formula & space group & case & theory & remark & result \\
\hline
WGeSi & C2/m & Ga-on-Si substitution, substituted fraction x = 1/12 & DFT (PBEsol) & - & D(E) averaged from about 0.4 eV below to about 0.4 eV above E$_{F}$ 0.207 states/eV per atom \\
face-centered cubic platinum & - & substitutional Pd impurity, substituted fraction x = 1/27 & DFT (r2SCAN) & - & unit cell dimension a 3.942 Å; average distance from the impurity site to the 12 nearest atoms 2.782 Å; atomic volume change ΔΩ/Ω$_{0}$ -0.115 % \\
Y$_{2}$TeSe & R$\bar{3}$m & neutral Te vacancy, 28-atom supercell, referenced to the pure elements & WC & doubtful: it includes the strain energy of another functional's geometry & formation enthalpy 3.61 eV \\
Li & P-3m1 & Ag substituting for Li, 1 in 72 & MACE-MPA-0 (machine-learned potential) & - & substitution energy E$_{sub}$ -0.63 eV \\
niobium(V) oxide & Pmmn & (010) slab, 19.3 Å slab & SevenNet-0+D3(BJ) (machine-learned potential) & - & surface energy per unit area 0.83 J/m2 \\
Ru2Cl3Br3 & Amm2 & neutral Cl vacancy (site 1 of 2), 32-atom cell, from the pure elements & DFT (r2SCAN) & doubtful: it includes the strain energy of another functional's geometry & formation enthalpy 2.51 eV \\
NiO & - & (001) film, about 8 Å thick, with Cd for the outermost Ni & DFT (PBEsol) & - & D(E) averaged from about 0.2 eV below to about 0.2 eV above E$_{F}$ 0.478 states/eV per atom \\
Mg$_{2}$SnZnO$_{4}$ & P4/mmm & - & MACE-MPA-0 (machine-learned potential) & - & mean atomic volume 11.8 Å^3/atom \\
B$_{2}$Te$_{5}$ & I4/m & neutral interstitial Cu, Te-rich environment, 28 atoms per supercell & RPBE & doubtful: it includes the strain energy of another functional's geometry & formation enthalpy 0.85 eV \\
2H-aluminium phosphide & - & neutral Al vacancy, calculated in a cell of 36 atoms & DFT (PBEsol) & - & average nearest-neighbor outward relaxation at the defect site -0.090 Å; maximum displacement of a host atom from its unrelaxed position 0.102 Å \\
Si$_{3}$C & R3m & (11$\bar{2}$0) slab, 5.1 Å slab & DFT (PBE) & - & workfunction 5.02 eV \\
NbMo3S8 & Pmm2 & Sb substituting for S (site 1 of 4), 1 in 16 & PBE+D3(BJ) & - & substitution energy E$_{sub}$ 2.16 eV \\
AuAlS$_{3}$ & Cc & (010) slab, 5.6 Å slab & DFT (PBE) & doubtful: it includes the strain energy of another functional's geometry & surface energy per unit area 0.21 J/m2 \\
BeTeO$_{4}$ & I$\bar{4}$ & B-on-Be substitution, substituted fraction x = 1/5 & DFT (PBEsol) & doubtful & total magnetic moment per cell 0.235 μ_B; maximum local spin moment 0.009 μ_B \\
MoW$_{3}$S$_{12}$ & P4 & - & TPSS & - & effective mass of electrons 0.38 m₀ \\
WP & I41md & (100) surface, 9.6 Å film & DFT (PBEsol) & - & average distance from each atom to its closest neighbor 2.400 Å; separation of the film's two opposite outermost atomic planes 8.385 Å; minimum nearest-neighbour distance 2.254 Å \\
HfMoN$_{2}$ & P$\bar{6}$m2 & - & DFT (PBE) & - & unit cell dimension a 2.958 Å; c 5.823 Å; mass density 11.38 g/cc; average distance from each atom to its closest neighbor 2.211 Å; minimum nearest-neighbour distance 2.176 Å \\
PtPdGe2 & Pmn21 & - & DFT (PBE) & - & D(E) averaged from about 0.2 eV below to about 0.2 eV above E$_{F}$ 0.254 states/eV per atom \\
Al$_{3}$As$_{2}$Sb & Imm2 & (100) slab, 10.3 Å slab & DFT (PBE) & - & E$_{vac}$ − E$_{CBM}$ 4.48 eV \\
InAlPBi & Pm & Se substituting for Bi (next to 1 Al and 3 In), 1 in 8 & DFT (r2SCAN) & - & calculated largest energy gap near the Fermi level 0.223 eV; calculated energy of the lowest unoccupied state relative to the highest occupied state 0.000 eV \\
CoNi & R$\bar{3}$m & (11$\bar{2}$0) slab, 4.9 Å slab & DFT (PBEsol) & - & average distance from each atom to its closest neighbor 2.367 Å; separation of the film's two opposite outermost atomic planes 3.504 Å; minimum nearest-neighbour distance 2.362 Å \\
TiZrN$_{2}$ & P4/mmm & neutral interstitial B, calculated in a cell of 32 atoms & DFT (PBEsol) & - & D(E) averaged from about 0.4 eV below to about 0.4 eV above E$_{F}$ 0.374 states/eV per atom \\
In2S3 & R-3c & (0001) surface, 8.7 Å film & HSE06@PBE & - & ionization potential 7.44 eV \\
berndtite (tin(IV) sulfide) & P$\bar{3}$m1 & - & optB86b-vdW & - & effective mass of electrons 0.38 m₀ \\
Ge$_{5}$Si$_{9}$ & Cm & neutral Si vacancy (site 5 of 9), calculated in a cell of 42 atoms & DFT (PBE) & - & average nearest-neighbor outward relaxation at the defect site -0.316 Å; maximum displacement of a host atom from its unrelaxed position 0.359 Å \\
Pb$_{2}$SeTe & Pmc2$_{1}$ & (010) slab, 7.5 Å slab & DFT (PBEsol) & - & ionization potential 3.90 eV \\
V$_{2}$Mo$_{8}$Ge$_{3}$Si$_{3}$ & C2 & neutral Mo vacancy (9-fold site), 32-atom supercell, referenced to the pure elements & DFT (r2SCAN) & - & formation enthalpy 1.56 eV \\
Cs2PdC2 & P-3m1 & (11-20) surface, 11.5 Å film & DFT (PBE) & - & E$_{vac}$ − E$_{CBM}$ 1.16 eV \\
ZrNi$_{4}$As$_{2}$ & P4$_{2}$/mnm & (001) slab, 7.4 Å slab & DFT (PBEsol) & - & surface energy per unit area 1.87 J/m2 \\
Hf$_{2}$AlRu$_{3}$ & P$\bar{3}$m1 & - & DFT (r2SCAN) & - & calculated E$_{g}$ 0.00 eV \\
CaRuO3 & Pnma & (100) surface, 11.1 Å film & DFT (PBEsol) & - & workfunction 4.60 eV \\
Mg2STe & Cm & (010) surface, 4.3 Å film & DFT (PBE) & - & ionization potential 6.02 eV \\